At the ωB97M-V/SMD//B3LYP-D4 level, the reaction of the NH2O⁻ anion with SiH2(OH)–GeH3 (model compound for SiGe) that cleaves the Si–Ge linkage in water (3 extra explicit H2O, [etchant] = 1 M, associative pathway) (remark: this method missed its lab check) shows an electronic energy of the reactant complex relative to the separated reactants of -77.6 kJ/mol, an electronic energy of the first transition state relative to the separated reactants (Si-O forms and H transfer) of -50.6 kJ/mol, an electronic energy of the first intermediate relative to the separated reactants (adduct) of -76.9 kJ/mol, an electronic energy of the second transition state relative to the separated reactants (Si-Ge breaks) of -67.5 kJ/mol, an electronic energy of the second intermediate relative to the separated reactants (with the bond broken and a new group on the center) of -88.0 kJ/mol and an electronic energy of the third transition state relative to the separated reactants (H transfer) of -64.6 kJ/mol.
According to ωB97M-V/SMD//B3LYP-D4, Al–N bond cleavage in Al(OH)2(H2O)-NHAl(OH)2(H2O) (a cluster model of AlN) by HBr in aqueous solution (with 3 extra waters treated explicitly, 1 mol L⁻¹ preassembled etchant, metal first coordinates the incoming group) (remark: this method missed its lab check; includes the metal's uptake of water; the metal may hold too few waters; forms with a further bridge, which can be much lower, were left out) has an electronic energy of the reactant complex relative to the separated reactants of -123.5 kJ/mol, an electronic energy of the first transition state relative to the separated reactants (Al-Br forms) of -89.2 kJ/mol, an electronic energy of the intermediate relative to the separated reactants (with the bond whole and a new group other than water on the metal) of -102.3 kJ/mol, an electronic energy of the second transition state relative to the separated reactants (Al-N breaks) of -45.0 kJ/mol and an electronic energy of the product complex relative to the separated reactants of -125.5 kJ/mol.
At the ωB97M-V/SMD//B3LYP-D4 level, the attack of HF2⁻, accompanied by NH4⁺, that cleaves the Ge–Si bond of Ge(OH)3-SiH3 (a molecular model of SiGe) in water (associative reaction path, 1 M etchant as a preformed complex, 3 added explicit waters) (remark: this method missed its lab check) shows an electronic energy of the reactant complex relative to the separated reactants of -51.3 kJ/mol, an electronic energy of the first transition state relative to the separated reactants (Ge-F forms) of -22.8 kJ/mol, an electronic energy of the intermediate relative to the separated reactants (adduct) of -34.4 kJ/mol, an electronic energy of the second transition state relative to the separated reactants (Ge-Si breaks and 2 H transfers) of 99.2 kJ/mol and an electronic energy of the product complex relative to the separated reactants of -49.8 kJ/mol.
According to ωB97M-V/SMD//B3LYP-D4, acid-promoted Zr-O bond hydrolysis of Zr(OSiH3)2(OH)-OSiH3 by H3O⁺ in aqueous solution (cluster model of Zr silicate) (with 3 extra water molecules treated explicitly, 1 mol L⁻¹ etchant, via hydrolysis) (remark: this method missed its lab check; includes the metal's uptake of water; the metal may hold too few waters; forms with a further bridge, which can be much lower, were left out) has an electronic energy of the reactant complex relative to the separated reactants of -141.5 kJ/mol, an electronic energy of the transition state relative to the separated reactants (Zr-O breaks) of -86.7 kJ/mol and an electronic energy of the product complex relative to the separated reactants of -102.2 kJ/mol.
At the ωB97M-V/SMD//B3LYP-D4 level, the aqueous cleavage of the Ge-N bond of GeF3-NH2 (a cluster model of the oxidised surface of a nitride of Ge) by HF (3 further explicit waters, etchant at 1 mol/L, associative path) (remark: this method missed its lab check) shows an electronic energy of the reactant complex relative to the separated reactants of -20.5 kJ/mol, an electronic energy of the first intermediate relative to the separated reactants (adduct) of -86.9 kJ/mol, an electronic energy of the second transition state relative to the separated reactants (2 H transfers) of -77.8 kJ/mol, an electronic energy of the second intermediate relative to the separated reactants (adduct) of -109.0 kJ/mol, an electronic energy of the third transition state relative to the separated reactants (Ge-O forms) of -106.3 kJ/mol and an electronic energy of the third intermediate relative to the separated reactants (adduct) of -171.4 kJ/mol.
According to ωB97M-V/SMD//B3LYP-D4, Si–N bond scission by aqueous HF/HCl in the SiN_x model cluster Si(NHSiH3)(NH2)2-NHSiH3 (associative reaction path, 1 M etchant as a preformed complex, 3 added explicit waters) (remark: this method missed its lab check) has an electronic energy of the reactant complex relative to the separated reactants of -105.8 kJ/mol, an electronic energy of the first transition state relative to the separated reactants (Si-F forms) of -99.9 kJ/mol, an electronic energy of the first intermediate relative to the separated reactants (adduct) of -197.6 kJ/mol, an electronic energy of the second transition state relative to the separated reactants (Si-O forms) of -159.0 kJ/mol, an electronic energy of the second intermediate relative to the separated reactants (adduct) of -169.7 kJ/mol and an electronic energy of the third transition state relative to the separated reactants (2 H transfers) of -142.9 kJ/mol.
At the ωB97M-V/SMD//B3LYP-D4 level, the aqueous etch step in which water, assisted by H3PO4, cleaves the Si-Si bond of the Si cluster model SiH2F-SiH3 (3 extra explicit H2O, [etchant] = 1 M, associative pathway) (remark: this method missed its lab check) shows an electronic energy of the reactant complex relative to the separated reactants of -32.5 kJ/mol, an electronic energy of the first transition state relative to the separated reactants (Si-O forms and H transfer) of 33.0 kJ/mol, an electronic energy of the first intermediate relative to the separated reactants (adduct) of 28.8 kJ/mol, an electronic energy of the second intermediate relative to the separated reactants (with the bond broken and a new group on the center) of 46.7 kJ/mol, an electronic energy of the third transition state relative to the separated reactants (2 H transfers) of 54.5 kJ/mol and an electronic energy of the product complex relative to the separated reactants of -131.7 kJ/mol.
According to ωB97M-V/SMD//B3LYP-D4, aqueous-phase Si–N bond breaking by HF in silicon nitride modeled by the Si(OH)3-NH2 cluster (no further explicit waters, etchant at 1 mol/L, associative path) (remark: this method missed its lab check) has an electronic energy of the reactant complex relative to the separated reactants of -38.5 kJ/mol, an electronic energy of the first transition state relative to the separated reactants (Si-F forms) of -33.0 kJ/mol, an electronic energy of the intermediate relative to the separated reactants (adduct) of -133.5 kJ/mol, an electronic energy of the second transition state relative to the separated reactants (Si-N breaks) of -94.4 kJ/mol and an electronic energy of the product complex relative to the separated reactants of -108.9 kJ/mol.